MgScPt intermetallic, thin (001)-oriented layer, about 8 Å thick (on the ordered crystal's own axes) by MVS => workfunction 3.43 eV
Au2InSn, (100) film, about 8 Å thick ({11-20} on the underlying hexagonal axes) by HSE06 => workfunction 4.41 eV
Ta<sub>3</sub>W<sub>2</sub>Mo intermetallic (#156), (11-20)-oriented surface, 4.6 Å film by PBEsol => workfunction 4.69 eV
MgTi<sub>2</sub>C (magnesium titanium carbide) (#166), (11-20)-oriented surface, 9.2 Å film by r2SCAN => workfunction 3.32 eV
NbAsSe5 (P21/m), sheet, 2 layers by rVV10 => workfunction 4.94 eV
MgLaPd<sub>2</sub>Zn intermetallic (#119), (100)-oriented surface, 4.0 Å film by HSE06 (remark: doubtful) => workfunction 3.51 eV
HfCrRuAl (F-43m), (110) surface, 11.0 Å film by PBEsol => workfunction 4.43 eV
Ba<sub>8</sub>La intermetallic (#139), (100)-oriented surface, 6.3 Å film by PBEsol => workfunction 2.52 eV
Co<sub>2</sub>Sb<sub>3</sub> (cobalt antimonide) (#167), (10-11)-oriented surface, 5.2 Å film by LDA => workfunction 4.70 eV
MnRh<sub>5</sub>Cu<sub>2</sub> intermetallic (#139), (100)-oriented surface, 3.8 Å film by r2SCAN (remark: doubtful) => workfunction 4.62 eV
Au<sub>2</sub>AgZn<sub>4</sub> intermetallic (#166), (10-11)-oriented surface, 11.1 Å film by r2SCAN => workfunction 4.11 eV
Hf2ZrC2N (P-3m1), (11-20) surface, 9.8 Å film by r2SCAN+SOC => workfunction 3.27 eV